Simulation summary

* La2LuCl9 (P63): DFT-r2SCAN high-frequency dielectric constant ε∞ (r2SCAN) 2.96